crystal	case	functional	remark	result
vapor-phase reaction CpNi(allyl) + SiCl4 ⟶ CpNiCl + SiCl3CH2CHCH2	-	ωB97X-D3(BJ)	-	length of the new nickel–chlorine bond in the first reaction product 2.10 Å; Mayer bond order between the newly bonded Ni and Cl atoms in the first product 1.02; Ni Hirshfeld charge (first product) 0.26 e; length of the newly formed Si–C bond in the second product 1.85 Å; Mayer bond order between the newly bonded Si and C atoms in the second product 1.10; Hirshfeld charge at the Si center of the second product 0.36 e
metathesis reaction NiCl2 + GeH4 → NiHCl + GeH3Cl in the gas phase	-	ωB97X-D3(BJ)	-	r(Ni–Cl) of the reacting bond in the first reactant 2.07 Å; Mayer bond order (MBO) of the reactive Ni–Cl bond in the first reactant 1.15; Hirshfeld atomic charge on nickel in reactant 1 0.41 e; length of the reacting Ge–H bond in the second reactant 1.53 Å; Ge–H Mayer bond order in the second reactant (reacting bond) 0.96; Hirshfeld (stockholder) charge of germanium in the second reactant 0.24 e
gas-phase ligand exchange NiH(tmeda)Cl + AlH3 → NiH2(tmeda) + AlH2Cl	tmeda: tetramethylethylenediamine	ωB97X-D3(BJ)	a ground state's spin is unsure	r(Ni–Cl) of the reacting bond in the first reactant 2.23 Å; Mayer bond order (MBO) of the reactive Ni–Cl bond in the first reactant 0.76; Hirshfeld atomic charge on nickel in reactant 1 0.18 e